| Formula | Symmetry | Case | Theory | Remark | Result | experiment |
|---|---|---|---|---|---|---|
| Si(001) surface with a 2×1 surface unit cell and H termination | - | reaction Si3H8(g) + H* → SiH3* + Si2H6(g) (exchange with a surface group; the molecule's Si atom gives one of its own H atoms to the leaving group, and takes the surface's) at a surface Si atom, 2.36 nm² cell | r²SCAN+rVV10 | - | product-state bond length of the newly formed Si–Si bond 2.34 Å; Si-H internuclear distance across the new bond in the optimized product structure 1.49 Å | - |
| the gas-phase reaction Cr(dmap)3 → Cr(dmap)2 + dmap | - | dmap: 1-dimethylamino-2-propoxo | ωB97M(2)//PBE0-D3(BJ) | not checked against measurements | reaction enthalpy for bond cleavage at 298 K 306.6 kJ/mol | - |
| SiOCH model surface of methylated a-SiO2 (2.8 Si-CH3/nm², 1.4 OH/nm²) | - | bis(ethylcyclopentadienyl)ruthenium adsorbed on a full inhibitor layer of hexamethyldisilazane (bound by SiMe3(NHSiMe3) + H* → SiC3H9* + SiC3H11N; 0.7 per nm²), 1.45 nm² cell, gas at 10 Pa | transition-state theory on optB88-vdW//r²SCAN+rVV10 | not checked against measurements; one patch of a glass that a learned potential made; the slab may have a lower form; with estimated vibrations | log10 θ_eq of the intact molecule at 250 °C, neglecting reactions -5.9 | - |
| the aqueous cleavage of the Si-N bond of Si(NH2)2(OH)-NHSiH3 (a cluster model of silicon nitride) by HF | - | 3 further explicit waters, etchant at 1 mol/L, an alternative to the lowest path found, associative path | ωB97M-V/C-PCM//B3LYP-D4 | this method missed its lab check; ωB97M-V's Si-N barriers are far below those from measured etch rates | ΔG‡(25 °C, largest rise from reactants or any earlier minimum) 63.7 kJ/mol | - |
| C interstitial at the asymmetric Σ75 (3 -4 0)/(2 -11 10) grain boundary in fcc Ir (misorientation 52.2°) | - | site ranked 51 of 160 from the most stable by a learned potential, 0.9 solute atoms per nm² | r²SCAN + Landauer transport | this method missed its lab check on pure metals' clean boundaries | RA_doped − RA_clean 0.003 fΩ m²; ASR (area-specific resistance) 0.590 fΩ m²; 1 − T̄ for electrons incident from the (3 -4 0) grain (T̄ = mean transmission probability) 54.8 %; 1 − T̄ for electrons incident from the (2 -11 10) grain (T̄ = mean transmission probability) 54.1 %; Landauer conductance divided by cross-sectional area 0.9228 ×10¹⁵ S/m² | - |
| HfRuSi | Ima2 | r2SCAN structure, axes c < a < b | r²SCAN + Boltzmann transport with a constant mean free path | not checked against measurements | transverse Lorentz-force magnetoresistance Δρ/ρ (mean over three axes, B × MFP = 100 T nm) 1.9 %; transverse Lorentz-force magnetoresistance Δρ/ρ (mean over three axes, B × MFP = 1000 T nm) 41 %; orbital LMR at B × MFP = 100 T nm (mean of three axes) 0.52 %; orbital LMR at B × MFP = 1000 T nm (mean of three axes) 9.4 % | - |
| scission of surface-bound COH into surface-bound OH and a carbon adatom on Ru(10-15) | - | - | optB88-vdW//rev-vdW-DF2 | not checked against measurements | energy of reaction with all species adsorbed separately -0.94 eV | - |
| amorphous phase of In-Ga-Zn-O with 3:1:2 cation stoichiometry | - | In atom (bonded to 6 O; 3.81 Å from the defect) at interstitial H (charge -1; as a hydroxyl; nearest metals In at 2.6 Å, In at 2.6 Å, Ga at 2.7 Å, Zn at 2.8 Å and In at 3.1 Å) | LAK on r²SCAN geometries | such values missed their lab check, which had only other elements; a learned potential made the glass; it may ionize in a larger cell; metals trap two of the electrons, and in HSE06 such forms are almost never as stable as charge +1 | ¹¹⁵In NMR quadrupolar coupling parameter C_Q 269 MHz | - |
| B2 BeCu | - | - | DFT-PBEsol | - | a-axis length 2.6633 Å | a = 2.7 Å (CsCl type, 298 K) |
| MoNF4* dissociation to MoNF3* and F* on the Mo/N termination of β-Mo2N(001) | - | - | harmonic transition-state theory on r²SCAN+rVV10//rev-vdW-DF2 | the same calculation in rev-vdW-DF2 missed its lab check on barriers; the barrier may be too low, as DFT didn't follow the whole path | log10 k_f(200 °C) in s⁻¹ 9.4; log10 k_f(300 °C) in s⁻¹ 10.0; log10 k_f(400 °C) in s⁻¹ 10.4; base-10 logarithm of the per-site reverse rate constant in s⁻¹ at 300 °C and unit coverages 4.7 | - |
| monoclinic Ga2O3 | - | vacancy–hydrogen complex (V_O–H_i), on the O site with 3 Ga neighbours at a mean 1.91 Å, net spin 1 μB at charge +2 and 0 μB at charge +1, in a metastable form at charge +2 | HSE06 + one-dimensional multiphonon theory | one charge is never the lowest (negative U); the pair isn't bound at some charges; other routes probably dominate; such values missed their lab check badly, and real capture can be far faster | direct non-radiative multiphonon capture cross-section for electrons at 300 K, defect initially in charge state +2 2.7e-23 cm²; direct non-radiative multiphonon capture cross-section for electrons at 450 K, defect initially in charge state +2 9.9e-22 cm²; electron capture coefficient C_n at 300 K by direct multiphonon capture, initial charge state +2 6e-16 cm³/s; E_σ for electron capture near 300 K, initial charge state q = +2 0.21 eV | - |
| isolated Sb adatom on single-layer MoS2 | - | unreacted with the surface | DFT-PBEsol | the same calculation in r2SCAN+rVV10 missed its lab check | adatom binding energy E_b, free-atom reference (positive = bound) 0.47 eV | - |
| amorphous Ga-Zn oxide (Ga:Zn = 5:1) | - | Ga atom (neighbours O at 1.83, 1.86, 1.87, 1.94 and 2.13 Å; nearest metal Ga at 2.91 Å; 5.11 Å from the defect) at an O vacancy (charge +1; the missing O was bonded to 3 Ga; nearest metals Ga at 1.9 Å, Ga at 2.1 Å, Ga at 2.4 Å, Ga at 2.4 Å and Ga at 3.2 Å) | LAK on r²SCAN geometries | not checked against measurements; a learned potential made the glass; the isotropic part lacks core polarization; this form is never the stable one in HSE06 | isotropic ⁶⁹Ga hyperfine interaction A_iso 31.6 MHz; smallest-magnitude principal value of the ⁶⁹Ga hyperfine tensor 29.9 MHz; gallium-69 principal hyperfine parameter A of intermediate magnitude 30.3 MHz; principal value of A(⁶⁹Ga) with the largest magnitude 34.6 MHz | - |
| baddeleyite (O2Zr) | - | carbon in an interstitial position (C_i), charge +1, spin 1/2, about C1 symmetry, nucleus: O with 4 Zr at 2.10 to 2.26 Å, 2.57 Å from the atom with the most spin | DFT-HSE06 | this charge is never the stable one | integrated p spin density inside the atomic PAW sphere 0.012 electrons | - |
| product complex of the gas-phase ligand exchange Pt(MeCp)(CH3)3 + BH3 → PtH(MeCp)(CH3)2 + BH2CH3 | - | singlet | PBE0-D3(BJ)//ωB97X-D3(BJ) | not checked against measurements | H − H(separated reactants) at 298 K -100.6 kJ/mol | - |
| gaseous As | - | name: arsenic atom | ωB97M-V//ωB97X-D3(BJ) | not checked against measurements; an atom's spin-orbit lowering may be too small | adiabatic ionization potential 9.61 eV | - |